First-principles data

crystal  system  method  remark  activation energy Ea referenced to the adsorbed state [eV]  apparent activation energy relative to the separated reactants [eV]
TiN(111) fully covered by NH groups sitting where the next N atoms would be  reaction N-H* + HfCp(NMe2)3 → N-Hf(NMe2)3* + CpH (HfCp(NMe2)3 = (cyclopentadienyl)tris(dimethylamido)hafnium), 0.93 nm² cell  r2SCAN+rVV10  this method missed its lab check on barriers; crowded by its periodic images  2.16  1.22